Within r²SCAN+rVV10, amorphous Zr45Sc29Ta19Mg7 oxide (remark: a learned potential made the glass) is found to have an ion-clamped dielectric constant of 4.52 and a relative permittivity ε_r (static) of 21.5.

Within r²SCAN+rVV10, (Zr₀.₄₂Te₀.₅₈)O₂ glass (remark: a learned potential made the glass) is found to have an ion-clamped dielectric constant of 4.33 and a relative permittivity ε_r (static) of 18.1.

Within r²SCAN+rVV10, Si₃₂.₃Mg₆.₂O₄₃.₁N₁₈.₅ glass (remark: a learned potential made the glass) is found to have an ion-clamped dielectric constant of 2.83 and a relative permittivity ε_r (static) of 6.32.

Mg/Si-doped Al₂O₃ glass (15 cation % Mg and 5 cation % Si) was studied in r²SCAN+rVV10 (remark: a learned potential made the glass), where its ion-clamped dielectric constant equals 2.76 and its relative permittivity ε_r (static) equals 9.07.

Si₀.₁₇₆B₀.₁₄₇C₀.₆₇₆:H glass (32 at.% H, ρ = 2.359 g/cm³) was studied in r²SCAN+rVV10 (remark: a learned potential made the glass), where its ion-clamped dielectric constant equals 6.90 and its relative permittivity ε_r (static) equals 9.42.

Si₂₁.₅Al₆Mg₆Sr₄.₂O₆₂.₃ glass was studied in r²SCAN+rVV10 (remark: a learned potential made the glass), where its ion-clamped dielectric constant equals 2.45 and its relative permittivity ε_r (static) equals 6.44.

Within r²SCAN+rVV10, Si₂₃.₅Al₁₅.₆O₄₂N₁₈.₉ glass (remark: a learned potential made the glass) is found to have an ion-clamped dielectric constant of 2.96 and a relative permittivity ε_r (static) of 6.81.

IGZO glass (Zn:In:Ga = 46:35:19) was studied in r²SCAN+rVV10 (remark: a learned potential made the glass), where its ion-clamped dielectric constant equals 4.27 and its relative permittivity ε_r (static) equals 15.0.

Within r²SCAN+rVV10, amorphous Ge10Si5S85 (remark: a learned potential made the glass) is found to have an ion-clamped dielectric constant of 4.33 and a relative permittivity ε_r (static) of 5.05.

(Ti₀.₆₂Ge₀.₂₇Zr₀.₁₁)O₂ glass was studied in r²SCAN+rVV10 (remark: a learned potential made the glass), where its ion-clamped dielectric constant equals 4.79 and its relative permittivity ε_r (static) equals 21.7.

Al₂₄.₃Zr₉Si₄.₁O₆₂.₆ glass was studied in r²SCAN+rVV10 (remark: a learned potential made the glass), where its ion-clamped dielectric constant equals 3.19 and its relative permittivity ε_r (static) equals 11.5.

Within r²SCAN+rVV10, Zn₂₀.₄Sn₁₂.₁Al₅Ga₄.₂O₅₈.₃ glass (remark: a learned potential made the glass) is found to have an ion-clamped dielectric constant of 3.95 and a relative permittivity ε_r (static) of 13.1.

Si₁₈.₉Ca₁₅.₁P₃.₈O₆₂.₃ glass was studied in r²SCAN+rVV10 (remark: a learned potential made the glass), where its ion-clamped dielectric constant equals 2.58 and its relative permittivity ε_r (static) equals 7.32.

Within r²SCAN+rVV10, Hf₂₀Ba₁₃.₂Zr₄.₅O₆₂.₃ glass (remark: a learned potential made the glass) is found to have an ion-clamped dielectric constant of 3.81 and a relative permittivity ε_r (static) of 17.0.

Within r²SCAN+rVV10, Si₀.₅₆₂N₀.₄₃₈:H glass (11 at.% H, ρ = 2.552 g/cm³) (remark: a learned potential made the glass) is found to have an ion-clamped dielectric constant of 6.46 and a relative permittivity ε_r (static) of 9.74.

a-Si0.72Ca0.16P0.06Ti0.06Ox was studied in r²SCAN+rVV10 (remark: a learned potential made the glass), where its ion-clamped dielectric constant equals 2.44 and its relative permittivity ε_r (static) equals 5.88.

Within r²SCAN+rVV10, amorphous Si40Y32Al28 oxynitride with 13% N (remark: a learned potential made the glass) is found to have an ion-clamped dielectric constant of 3.14 and a relative permittivity ε_r (static) of 10.3.

Within r²SCAN+rVV10, Sn₁₇.₃In₁₂.₄Ge₅.₇O₆₄.₆ glass (remark: a learned potential made the glass) is found to have an ion-clamped dielectric constant of 4.22 and a relative permittivity ε_r (static) of 14.3.

Within r²SCAN+rVV10, Ta₁₈.₉Y₁₁.₂Ti₁.₉O₆₇.₉ glass (remark: a learned potential made the glass) is found to have an ion-clamped dielectric constant of 4.30 and a relative permittivity ε_r (static) of 20.5.

Hf₁₃.₇Ta₁₂Ba₈.₅O₆₅.₈ glass was studied in r²SCAN+rVV10 (remark: a learned potential made the glass), where its ion-clamped dielectric constant equals 3.88 and its relative permittivity ε_r (static) equals 16.5.

Within r²SCAN+rVV10, amorphous Ta56W25Ge19 oxide (remark: a learned potential made the glass) is found to have an ion-clamped dielectric constant of 3.74 and a relative permittivity ε_r (static) of 14.7.

Within r²SCAN+rVV10, germanium-antimony-selenium glass (8 at.% Ge, 40 at.% Sb and 52 at.% Se) (remark: a learned potential made the glass) is found to have an ion-clamped dielectric constant of 11.9 and a relative permittivity ε_r (static) of 32.8.

Within r²SCAN+rVV10, Hf₂₀.₈Sc₈.₂Al₆.₈O₆₄.₂ glass (remark: a learned potential made the glass) is found to have an ion-clamped dielectric constant of 4.09 and a relative permittivity ε_r (static) of 16.8.

amorphous Si86B14 oxynitride with 79% N was studied in r²SCAN+rVV10 (remark: a learned potential made the glass), where its ion-clamped dielectric constant equals 3.73 and its relative permittivity ε_r (static) equals 7.78.

Within r²SCAN+rVV10, Si/Ti-doped Nb₂O₅ glass (15 cation % Si and 7 cation % Ti) (remark: a learned potential made the glass; the cells have voids) is found to have an ion-clamped dielectric constant of 3.99 and a relative permittivity ε_r (static) of 20.0.

Within r²SCAN+rVV10, amorphous Sn71In20Ga9 oxide (remark: a learned potential made the glass) is found to have an ion-clamped dielectric constant of 4.34 and a relative permittivity ε_r (static) of 15.0.

Within r²SCAN+rVV10, amorphous Si51Li33B16 oxide (remark: a learned potential made the glass) is found to have an ion-clamped dielectric constant of 2.27 and a relative permittivity ε_r (static) of 5.18.

ITZO glass (In:Sn:Zn = 37:36:27) was studied in r²SCAN+rVV10 (remark: a learned potential made the glass), where its ion-clamped dielectric constant equals 4.40 and its relative permittivity ε_r (static) equals 15.1.

La-doped Ta₂O₅ glass (12 cation % La) was studied in r²SCAN+rVV10 (remark: a learned potential made the glass), where its ion-clamped dielectric constant equals 4.19 and its relative permittivity ε_r (static) equals 19.3.

Within r²SCAN+rVV10, germanium-tellurium-selenium-sulfur glass (33 at.% Ge, 29 at.% Te, 7 at.% Se and 31 at.% S) (remark: a learned potential made the glass) is found to have an ion-clamped dielectric constant of 8.70 and a relative permittivity ε_r (static) of 14.9.

Si₂₂.₃Y₁₆.₃B₂O₃₃.₈N₂₅.₅ glass was studied in r²SCAN+rVV10 (remark: a learned potential made the glass), where its ion-clamped dielectric constant equals 3.74 and its relative permittivity ε_r (static) equals 12.5.

Si₃₀.₆Sr₁₀.₅Al₂.₆O₁₈N₃₈.₃ glass was studied in r²SCAN+rVV10 (remark: a learned potential made the glass), where its ion-clamped dielectric constant equals 3.49 and its relative permittivity ε_r (static) equals 9.37.